Computed values

wolframite indium orthoniobate, Er substituting for Nb, 1 out of 4; OFR2; theoretical widest band gap in the vicinity of the Fermi level: 2.271 eV; theoretical energy of the lowest unoccupied state relative to the highest occupied state: 0.000 eV
CoPdNi2 (P3m1, #156); DFT-PBEsol; minimum optical phonon frequency ω_min at the Γ point (imaginary modes negative): 87.31 cm-1
orthorhombic MnNiGe (Pnma), neutral Mn vacancy, 24-atom cell; DFT-r2SCAN; N(E) within ~0.4 eV of EF: 0.506 states/eV per atom; spin polarization around the Fermi energy: -23.27 %; total magnetic moment per cell: 23.79 μB; maximum spin magnetic moment on a single atom: 3.720 μB
NbWSnS6, 2D slab; r2SCAN+SOC; E_vac − EF: 5.90 eV
CsCl-type MnPd; PBEsol+DMFT; maximum dynamically screened moment of a d shell in the paramagnetic state: 3.974 μB; maximum instantaneous local moment of a d shell: 4.050 μB
La3AgO6 (P2/m, #10); DFT-r2SCAN; a-axis length: 3.979 Å; cell length b: 5.754 Å; c: 6.978 Å; lattice angle β of the conventional cell: 104.2 deg
Cu2HgSiS2Se2 (Fmm2, #42), Fe substituting for Si, 1 out of 4; DFT-HSE06; theoretical widest band gap in the vicinity of the Fermi level: 0.776 eV; theoretical energy of the lowest unoccupied state relative to the highest occupied state: 0.000 eV; total magnetic moment per cell: 4 μB; maximum spin magnetic moment on a single atom: 3.712 μB
MgAg3Zn3 (P6_3/m, #176); PET-MAD-S 1.6 (machine-learned potential); compression modulus: 84 GPa
Sc4Pd2AgIn (C2/m, #12); SOGGA; N(E) within ~0.4 eV of EF: 0.800 states/eV per atom
Ca3PdGa3Ge2 (P-62m, #189); r2SCAN+SOC; N(E) within ~0.2 eV of EF: 0.303 states/eV per atom
V3W3Mo (P-1, #2), Fe substituting for Mo, 1 out of 4; MACE-MPA-0 (machine-learned potential); substitution energy E_sub: 0.46 eV
Ta2NbWSi8 (P2/m, #10), Hf substituting for Ta (site 2 of 2), 1 out of 8; DFT-HSE06 (remark: doubtful); N(E) within ~0.4 eV of EF: 0.210 states/eV per atom
MnRh2TeO8 (P2/m, #10), neutral O vacancy (next to 2 Rh and 1 Te), 24-atom host supercell; DFT-HSE06; N(E) within ~0.4 eV of EF: 0.032 states/eV per atom; spin polarization around the Fermi energy: 9.04 %; total magnetic moment per cell: 6 μB; maximum spin magnetic moment on a single atom: 2.802 μB
SrIrSi3 (Fmm2, #42); DFT-r2SCAN; N(E) within ~0.4 eV of EF: 0.361 states/eV per atom
ScNiAl4 (P2_1/m, #11); MACE-MPA-0 (machine-learned potential); atomic volume: 16.3 Å^3/atom
FeRh2Al3 (P4/mmm, #123), (110) face, 8.3 Å thick film; HISS; N(E) within ~0.2 eV of EF: 0.220 states/eV per atom; spin polarization around the Fermi energy: -20.77 %; maximum spin magnetic moment on a single atom: 2.735 μB
RuRh7 (Fm-3m, #225), neutral Rh vacancy (next to 10 Rh and 2 Ru), 32-atom host supercell; BLYP; N(E) within ~0.4 eV of EF: 1.376 states/eV per atom
ordered Hf0.8Ti0.2C (I4/m, #87); DFT-PBEsol; atomic volume: 11.8 Å^3/atom
Pt4NiAu (P4/mmm), (101) surface, 10.7 Å film; DFT-HSE06; magnetization M: 0.34 μ_B/atom
Au3GaSn (P2_1/m, #11), (010) face, 4.2 Å thick film; r2SCAN+SOC (remark: doubtful: it includes the strain energy of another functional's geometry); surface energy: 0.65 J m⁻²
TiTa5Al2C4 (P-3m1, #164), Sc substituting for Ta (site 2 of 3), 1 out of 20; DFT-PBEsol; substitution energy E_sub: -0.16 eV
MnSnIn4S8 (R3m, #160), neutral S vacancy (next to 4 In), 28-atom host supercell; DFT-PBEsol (remark: not the ground state); N(E) within ~0.4 eV of EF: 0.267 states/eV per atom; spin polarization around the Fermi energy: -56.89 %; total magnetic moment per cell: 2.229 μB; maximum spin magnetic moment on a single atom: 1.559 μB
SrAu2Ge2 (P4/nmm, #129); DFT-PBEsol; theoretical energy band gap: 0.00 eV
CsAgSnCl6 (P312, #149); MACE-MPA-0 (machine-learned potential); formation energy from the elements: -1.24 eV atom⁻¹
Al2Se2S3 (C2/m, #12); rev-vdW-DF2; compression modulus: 24 GPa
Mg4Zn4SeTe7 (Pmm2); DFT (LDA); directionally averaged hole effective mass (harmonic mean): 0.273 m0
AlGa4P2As3 (Cm); mBEEF (remark: doubtful: it includes the strain energy of another functional's geometry); formation energy from the elements: -0.49 eV atom⁻¹
Ge2C (P2_1, #4), neutral Ge vacancy (next to 2 C), 24-atom host supercell; LAK; N(E) within ~0.4 eV of EF: 0.177 states/eV per atom
Sc3TaNb2C6 (C2/m, #12), (010) face, 4.8 Å thick film; DFT-HSE06; theoretical energy band gap: 0.00 eV
In5Sn3 (P4/mmm, #123); PET-OMat-S (machine-learned potential) (remark: doubtful: it relaxed to a cell whose proportions differ from the given one's by over 8%); formation energy from the elements: 0.00 eV atom⁻¹
antiperovskite Sc3InN; DFT-HSE06; N(E) within ~0.4 eV of EF: 0.390 states/eV per atom
Cs2Ni3S4 (Fmmm, #69), (110) face, 7.6 Å thick film; HISS; ionization potential (IP): 3.69 eV